DFT results

Q: What does r²SCAN+rVV10 give for CsNa₂AsS₄ (I4̄2m, no. 121)?
A: The formation energy is -0.97 eV per atom.